Computed values

Task: estimate the ωB97X-D3(BJ) result for gaseous W(O)Me2⁺ (doublet, cation of: dimethyloxotungsten).
Answer: W–O distance 1.649 Å, r(W-C) (center to ligand) 2.044 Å, angle subtended at W by two C atoms 114 ° and carbon–tungsten–oxygen angle 106 °